DFT results

Calculations on tin substituting for molybdenum next to one hydrogen adatom in free-standing monolayer 2H-MoS2 with HSE (remark: such sites, shapes and spins missed their lab check) yield a shortest Sn–S interatomic distance at charge +1 of 2.43 Å, a Bader partial charge on the Sn atom, cell charge +1 of 1.52 e, a shortest H–S interatomic distance at charge +1 of 1.35 Å, a H height above the top atomic layer in charge state +1 of 1.18 Å, a Bader partial charge on the H atom, cell charge +1 of 0.05 e and a μ_spin, net, at charge 0 of 1 μB.